Simulation summary

| Crystal | Case | Theory | Remark | Result |
|---|---|---|---|---|
| F-doped InGaZnO4 (R3m, 6.25% of O sites substituted, 3.1×10²¹ cm⁻³) | crystal with Ga and Zn in separate layers, periodic array of neutral dopants, site beside 1 Ga and 3 Zn, at the undoped r2SCAN lattice, site symmetry 3m, no spin-orbit coupling | LAK on r2SCAN geometries | not checked against measurements; another form is close in energy, and other methods may prefer it | ratio of doped to pristine band group velocity at the Fermi level, with supercell folding corrected for 1; unfolded spectral weight at the Fermi wave vector k_F 97 %; F-derived fraction of the band at the Fermi level E_F 1.4 %; contribution of the replaced host atom to the band at the Fermi surface before doping 2.6 % |
| germanium (space group Fd-3m) substitutionally doped with indium to 3.4×10²⁰ atoms/cm³ (0.781 atomic percent) | neutral dopants arranged periodically, fixed undoped r2SCAN cell, without spin-orbit interaction, E_c evaluated at L | TASK on r2SCAN geometries | not checked against measurements | ratio of doped to pristine band group velocity at the Fermi level, with supercell folding corrected for 0.97; unfolded spectral weight at the Fermi wave vector k_F 90 %; In-derived fraction of the band at the Fermi level E_F 3.1 %; contribution of the replaced host atom to the band at the Fermi surface before doping 0.8 % |
| silicon (space group Fd-3m) substitutionally doped with bismuth to 2.3×10²⁰ atoms/cm³ (0.463 atomic percent) | periodically repeated neutral dopants, lattice constants fixed at the undoped r2SCAN values, no SOC | LAK on r2SCAN geometries | not checked against measurements | ratio of doped to pristine band group velocity at the Fermi level, with supercell folding corrected for 0.93; unfolded spectral weight at the Fermi wave vector k_F 95 %; Bi-derived fraction of the band at the Fermi level E_F 3.5 %; contribution of the replaced host atom to the band at the Fermi surface before doping 0.5 % |
| R3m phase of InGaZnO4 with antimony impurities occupying 6.25% of the gallium lattice sites (7.7×10²⁰ per cm³) | layered Ga/Zn ordering, periodically repeated neutral impurities, r2SCAN lattice of the pure host crystal, spin-orbit coupling not included | TASK on r2SCAN geometries | not checked against measurements | v_doped/v_undoped (conduction band velocity, supercell folding corrected, at the filling level for one electron per dopant) 0.92; fraction of spectral weight remaining in the unfolded conduction band at the one-electron-per-dopant filling level 82 %; Sb-projected weight of the conduction band at the E_F expected for one electron per dopant 2.8 %; contribution of the replaced host atom to the conduction band before doping, at the Fermi level for one electron per dopant 1.1 % |
| 2H-WS2 (P63/mmc) with P on 6.25% of the S sites (2.3×10²¹ cm⁻³) | bulk layered crystal, periodic array of neutral dopants, at the undoped r2SCAN+rVV10 lattice, no spin-orbit coupling | HSE06 on r2SCAN+rVV10 geometries | not checked against measurements | ratio of doped to pristine band group velocity at the Fermi level, with supercell folding corrected for 1.07; unfolded spectral weight at the Fermi wave vector k_F 87 %; P-derived fraction of the band at the Fermi level E_F 4.7 %; contribution of the replaced host atom to the band at the Fermi surface before doping 1.7 % |
| P-4m2 phase of Si3Ge with bismuth substituted for 6.25% of its germanium atoms (7.5×10²⁰ dopants per cm³) | chemically ordered alloy, periodic neutral impurities, r2SCAN lattice of the undoped host, spin-orbit coupling neglected | TASK on r2SCAN geometries | not checked against measurements | ratio of doped to pristine band group velocity at the Fermi level, with supercell folding corrected for 1.01; unfolded spectral weight at the Fermi wave vector k_F 82 %; Bi-derived fraction of the band at the Fermi level E_F 8.0 %; contribution of the replaced host atom to the band at the Fermi surface before doping 1.6 % |
| β-Ga2O3:Cl (C2/m) with [Cl] = 3.2×10²¹ cm⁻³ (5.56% of the O sites) | periodic array of neutral dopants, site beside 3 Ga (1 of them tetrahedral), at the undoped r2SCAN lattice, no spin-orbit coupling | LAK on r2SCAN geometries | not checked against measurements | ratio of doped to pristine band group velocity at the Fermi level, with supercell folding corrected for 0.94; unfolded spectral weight at the Fermi wave vector k_F 86 %; Cl-derived fraction of the band at the Fermi level E_F 2.5 %; contribution of the replaced host atom to the band at the Fermi surface before doping 3.2 % |
| aluminum-doped 4H-SiC (P6_3mc) containing 1.3×10²¹ cm⁻³ of substitutional Al_C (2.78% of that sublattice) | periodic neutral impurity centers of 3m symmetry, pseudo-cubic site with a first shell of 4 Si, pristine r2SCAN lattice vectors, non-SOC calculation | r2SCAN meta-GGA | not checked against measurements; another form is close in energy, and other methods may prefer it | band velocity relative to the undoped band's (corrected for the array's band folding, valence band, at the level that one hole per dopant would reach) 0.95; spectral weight retained by the unfolded valence band at the level one hole per dopant would reach 75 %; share of the band on Al (valence band, at the level that one hole per dopant would reach) 0.3 %; share of the band on the replaced atom before doping (valence band, at the level that one hole per dopant would reach) 2.0 % |
| tetragonal SnO2 (P42/mnm) with 4.17% of the Sn atoms replaced by Si (1.1×10²¹ cm⁻³) | periodically repeated neutral dopants, lattice constants fixed at the undoped r2SCAN values, no SOC | LAK on r2SCAN geometries | not checked against measurements | v_doped/v_undoped (conduction band velocity, supercell folding corrected, at the filling level for one electron per dopant) 0.99; fraction of spectral weight remaining in the unfolded conduction band at the one-electron-per-dopant filling level 99 %; Si-projected weight of the conduction band at the E_F expected for one electron per dopant 0.9 %; contribution of the replaced host atom to the conduction band before doping, at the Fermi level for one electron per dopant 2.3 % |
| P63mc 4H-SiC with 0.781% substitution of Si by Sb (3.8×10²⁰ cm⁻³) | uncharged dopants in a regular array, each on a hexagonal site next to 4 carbon atoms, r2SCAN lattice as before doping, 3m symmetry at the dopant, SOC ignored | r2SCAN meta-GGA | not checked against measurements; another form is close in energy, and other methods may prefer it | ratio of doped to pristine band group velocity at the Fermi level, with supercell folding corrected for 1.01; unfolded spectral weight at the Fermi wave vector k_F 90 %; Sb-derived fraction of the band at the Fermi level E_F 4.4 %; contribution of the replaced host atom to the band at the Fermi surface before doping 0.6 % |
| tin-doped InAs (F-43m) with a dopant concentration of 6.6×10²⁰ atoms/cm³ (3.7% of the indium replaced) | periodically repeated neutral impurity, at the pure host's r2SCAN+rVV10 lattice constants, SOC not included | LAK on r2SCAN geometries | not checked against measurements; the band is ill-defined at some k-points | ratio of doped to pristine band group velocity at the Fermi level, with supercell folding corrected for 0.99; unfolded spectral weight at the Fermi wave vector k_F 90 %; Sn-derived fraction of the band at the Fermi level E_F 5.0 %; contribution of the replaced host atom to the band at the Fermi surface before doping 2.4 % |
| P-4m2 phase of Si3Ge with boron substituted for 1.56% of its germanium atoms (1.9×10²⁰ dopants per cm³) | chemically ordered alloy, periodic neutral impurities, r2SCAN lattice of the undoped host, spin-orbit coupling neglected | LAK on r2SCAN geometries | not checked against measurements | ratio of doped to pristine band group velocity at the Fermi level, with supercell folding corrected for 0.99; unfolded spectral weight at the Fermi wave vector k_F 97 %; B-derived fraction of the band at the Fermi level E_F 0.8 %; contribution of the replaced host atom to the band at the Fermi surface before doping 0.5 % |
| silicon (space group Fd-3m) substitutionally doped with arsenic to 3.9×10²⁰ atoms/cm³ (0.781 atomic percent) | periodically repeated neutral dopants, lattice constants fixed at the undoped r2SCAN values, no SOC | HSE06 on r2SCAN geometries | not checked against measurements | ratio of doped to pristine band group velocity at the Fermi level, with supercell folding corrected for 0.99; unfolded spectral weight at the Fermi wave vector k_F 90 %; As-derived fraction of the band at the Fermi level E_F 3.6 %; contribution of the replaced host atom to the band at the Fermi surface before doping 0.8 % |
| InGaZnO4 (R3m) with Al on 25% of the Zn sites (3.1×10²¹ cm⁻³) | crystal with Ga and Zn in separate layers, periodic array of neutral dopants, at the undoped r2SCAN lattice, no spin-orbit coupling | r2SCAN meta-GGA | not checked against measurements | ratio of doped to pristine band group velocity at the Fermi level, with supercell folding corrected for 0.99; unfolded spectral weight at the Fermi wave vector k_F 97 %; Al-derived fraction of the band at the Fermi level E_F 0.9 %; contribution of the replaced host atom to the band at the Fermi surface before doping 1.9 % |
| SiGe (F-43m) with Bi on 1.56% of the Ge sites (3.7×10²⁰ cm⁻³) | ordered alloy, periodic array of neutral dopants, at the undoped r2SCAN lattice, no spin-orbit coupling | r2SCAN meta-GGA | not checked against measurements | ratio of doped to pristine band group velocity at the Fermi level, with supercell folding corrected for 1.01; unfolded spectral weight at the Fermi wave vector k_F 80 %; Bi-derived fraction of the band at the Fermi level E_F 6.0 %; contribution of the replaced host atom to the band at the Fermi surface before doping 0.8 % |
| SnO2 (P42/mnm) with S on 2.08% of the O sites (1.1×10²¹ cm⁻³) | periodic array of neutral dopants, at the undoped r2SCAN lattice, site symmetry m, no spin-orbit coupling | r2SCAN meta-GGA | not checked against measurements; another form is close in energy, and other methods may prefer it | v_doped/v_undoped (conduction band velocity, supercell folding corrected, at the filling level for one electron per dopant) 1; fraction of spectral weight remaining in the unfolded conduction band at the one-electron-per-dopant filling level 96 %; S-projected weight of the conduction band at the E_F expected for one electron per dopant 1.7 %; contribution of the replaced host atom to the conduction band before doping, at the Fermi level for one electron per dopant 1.0 % |
| InGaZnO4 (R3m) with Y on 25% of the Ga sites (3.1×10²¹ cm⁻³) | crystal with Ga and Zn in separate layers, periodic array of neutral dopants, at the undoped r2SCAN lattice, no spin-orbit coupling | TASK on r2SCAN geometries | not checked against measurements | v_doped/v_undoped (conduction band velocity, supercell folding corrected, at the filling level for one electron per dopant) 1.06; fraction of spectral weight remaining in the unfolded conduction band at the one-electron-per-dopant filling level 86 %; Y-projected weight of the conduction band at the E_F expected for one electron per dopant 2.5 %; contribution of the replaced host atom to the conduction band before doping, at the Fermi level for one electron per dopant 4.8 % |
| SiGe (F-43m) with Bi on 6.25% of the Si sites (1.5×10²¹ cm⁻³) | ordered alloy, periodic array of neutral dopants, at the undoped r2SCAN lattice, no spin-orbit coupling | TASK on r2SCAN geometries | not checked against measurements; the band is ill-defined at some k-points | ratio of doped to pristine band group velocity at the Fermi level, with supercell folding corrected for 0.99; unfolded spectral weight at the Fermi wave vector k_F 76 %; Bi-derived fraction of the band at the Fermi level E_F 11 %; contribution of the replaced host atom to the band at the Fermi surface before doping 3.0 % |
| monoclinic Ga2O3 (β phase, C2/m) with a substitutional Mo density of 9.5×10²⁰/cm³ (2.5% of the Ga lattice sites) | r2SCAN cell dimensions of the dopant-free crystal, periodic neutral dopants on 6-coordinate sites with O ligands, spin-orbit effects excluded | LAK on r2SCAN geometries | not checked against measurements | v_doped/v_undoped (conduction band velocity, supercell folding corrected, at the filling level for one electron per dopant) 0.99; fraction of spectral weight remaining in the unfolded conduction band at the one-electron-per-dopant filling level 98 %; Mo-projected weight of the conduction band at the E_F expected for one electron per dopant 0.6 %; contribution of the replaced host atom to the conduction band before doping, at the Fermi level for one electron per dopant 1.3 % |
| SnO2 (P42/mnm) with Nb on 3.12% of the Sn sites (8.6×10²⁰ cm⁻³) | periodic array of neutral dopants, at the undoped r2SCAN lattice, no spin-orbit coupling | LAK on r2SCAN geometries | not checked against measurements; dopant states pin the Fermi level, so the carrier count is an estimate | band velocity relative to the undoped band's (corrected for the array's band folding, conduction band, at the level that 0.5 electrons per dopant would reach) 0.97; spectral weight kept by the unfolded band (conduction band, at the level that 0.5 electrons per dopant would reach) 96 %; share of the band on Nb (conduction band, at the level that 0.5 electrons per dopant would reach) 0.3 %; share of the band on the replaced atom before doping (conduction band, at the level that 0.5 electrons per dopant would reach) 1.8 % |
| P63mc phase of GaN incorporating 2.7×10²¹ Mg atoms per cm³ in place of 6.25% of its Ga atoms | periodically repeated neutral dopants, lattice constants fixed at the undoped r2SCAN values, no SOC | r2SCAN meta-GGA | not checked against measurements; the mass is rough, as the band is strongly mixed | ratio of doped to pristine band group velocity at the Fermi level, with supercell folding corrected for 0.79 |
| P-4m2 phase of Si3Ge with antimony substituted for 2.08% of its silicon atoms (7.5×10²⁰ dopants per cm³) | ordered alloy, periodic array of neutral dopants, site beside 2 Si and 2 Ge, at the undoped r2SCAN lattice, site symmetry mm2, no spin-orbit coupling | TASK on r2SCAN geometries | not checked against measurements; another form is close in energy, and other methods may prefer it | ratio of doped to pristine band group velocity at the Fermi level, with supercell folding corrected for 1; unfolded spectral weight at the Fermi wave vector k_F 97 %; Sb-derived fraction of the band at the Fermi level E_F 5.0 %; contribution of the replaced host atom to the band at the Fermi surface before doping 1.5 % |
| InGaZnO4 (R3m) with Ti on 25% of the In sites (3.1×10²¹ cm⁻³) | crystal with Ga and Zn in separate layers, periodic array of neutral dopants, at the undoped r2SCAN lattice, no spin-orbit coupling | TASK on r2SCAN geometries | not checked against measurements; dopant states pin the Fermi level, so the carrier count is an estimate | v_doped/v_undoped (conduction band velocity, supercell folding corrected, at the filling level for one electron per dopant) 0.87; fraction of spectral weight remaining in the unfolded conduction band at the one-electron-per-dopant filling level 78 %; Ti-projected weight of the conduction band at the E_F expected for one electron per dopant 13 %; contribution of the replaced host atom to the conduction band before doping, at the Fermi level for one electron per dopant 5.8 % |
| silicon (space group Fd-3m) substitutionally doped with indium to 2.3×10²⁰ atoms/cm³ (0.463 atomic percent) | periodically repeated neutral dopants, lattice constants fixed at the undoped r2SCAN values, no SOC | TASK on r2SCAN geometries | not checked against measurements | ratio of doped to pristine band group velocity at the Fermi level, with supercell folding corrected for 0.91; unfolded spectral weight at the Fermi wave vector k_F 75 %; In-derived fraction of the band at the Fermi level E_F 6.0 %; contribution of the replaced host atom to the band at the Fermi surface before doping 0.5 % |
| 3C-SiC (space group F-43m) doped with 3.0×10²¹ cm⁻³ Sb occupying 6.25% of the Si sites | periodically repeated neutral dopants, lattice constants fixed at the undoped r2SCAN values, no SOC | LAK on r2SCAN geometries | not checked against measurements | ratio of doped to pristine band group velocity at the Fermi level, with supercell folding corrected for 1; unfolded spectral weight at the Fermi wave vector k_F 99 %; Sb-derived fraction of the band at the Fermi level E_F 14 %; contribution of the replaced host atom to the band at the Fermi surface before doping 4.8 % |
| silicon (space group Fd-3m) substitutionally doped with tin to 3.9×10²⁰ atoms/cm³ (0.781 atomic percent) | periodically repeated neutral dopants, lattice constants fixed at the undoped r2SCAN values, no SOC | TASK on r2SCAN geometries | not checked against measurements | v_doped/v_undoped (conduction band velocity, supercell folding corrected, at the filling level for one electron per dopant) 1; fraction of spectral weight remaining in the unfolded conduction band at the one-electron-per-dopant filling level 99 %; Sn-projected weight of the conduction band at the E_F expected for one electron per dopant 1.0 %; contribution of the replaced host atom to the conduction band before doping, at the Fermi level for one electron per dopant 0.8 % |
| Be-doped InGaZnO4 (R3m, 25% of Zn sites substituted, 3.1×10²¹ cm⁻³) | layered Ga/Zn ordering, periodically repeated neutral impurities, r2SCAN lattice of the pure host crystal, spin-orbit coupling not included | TASK on r2SCAN geometries | not checked against measurements | v_doped/v_undoped (conduction band velocity, supercell folding corrected, at the filling level for one electron per dopant) 0.97; fraction of spectral weight remaining in the unfolded conduction band at the one-electron-per-dopant filling level 95 %; Be-projected weight of the conduction band at the E_F expected for one electron per dopant 0.6 %; contribution of the replaced host atom to the conduction band before doping, at the Fermi level for one electron per dopant 1.9 % |
| monoclinic Ga2O3 (β phase, C2/m) with a substitutional Sb density of 6.3×10²⁰/cm³ (1.67% of the Ga lattice sites) | ordered array of neutral impurities, 6 nearest-neighbor O, pure host's r2SCAN lattice, local symmetry C_s, spin-orbit coupling neglected | r2SCAN meta-GGA | not checked against measurements; another form is close in energy, and other methods may prefer it | v_doped/v_undoped (conduction band velocity, supercell folding corrected, at the filling level for one electron per dopant) 0.94; fraction of spectral weight remaining in the unfolded conduction band at the one-electron-per-dopant filling level 87 %; Sb-projected weight of the conduction band at the E_F expected for one electron per dopant 2.1 %; contribution of the replaced host atom to the conduction band before doping, at the Fermi level for one electron per dopant 0.9 % |
| F-43m SiGe with [Tl_Ge] = 1.5×10²¹ cm⁻³ (6.25% of Ge sites) | chemically ordered alloy, periodic neutral impurities, r2SCAN lattice of the undoped host, spin-orbit coupling neglected | r2SCAN meta-GGA | not checked against measurements; the mass is rough, as the band is strongly mixed | ratio of doped to pristine band group velocity at the Fermi level, with supercell folding corrected for 0.99 |
| In2O3 (Ia-3) with H on 4.17% of the O sites (1.9×10²¹ cm⁻³) | periodic array of neutral dopants, at the undoped r2SCAN lattice, no spin-orbit coupling | LAK on r2SCAN geometries | not checked against measurements | ratio of doped to pristine band group velocity at the Fermi level, with supercell folding corrected for 0.83; unfolded spectral weight at the Fermi wave vector k_F 82 %; H-derived fraction of the band at the Fermi level E_F 1.0 %; contribution of the replaced host atom to the band at the Fermi surface before doping 1.9 % |
| silicon-doped InAs (F-43m) with a dopant concentration of 6.6×10²⁰ atoms/cm³ (3.7% of the indium replaced) | periodically repeated neutral impurity, at the pure host's r2SCAN+rVV10 lattice constants, SOC not included | r2SCAN meta-GGA | not checked against measurements; the band is ill-defined at some k-points | ratio of doped to pristine band group velocity at the Fermi level, with supercell folding corrected for 0.92; unfolded spectral weight at the Fermi wave vector k_F 81 %; Si-derived fraction of the band at the Fermi level E_F 3.2 %; contribution of the replaced host atom to the band at the Fermi surface before doping 2.5 % |
| P63mc phase of ZnO incorporating 1.2×10²¹ Ga atoms per cm³ in place of 2.78% of its Zn atoms | periodically repeated neutral dopants, lattice constants fixed at the undoped r2SCAN values, no SOC | TASK on r2SCAN geometries | not checked against measurements | ratio of doped to pristine band group velocity at the Fermi level, with supercell folding corrected for 1; unfolded spectral weight at the Fermi wave vector k_F 98 %; Ga-derived fraction of the band at the Fermi level E_F 2.6 %; contribution of the replaced host atom to the band at the Fermi surface before doping 1.2 % |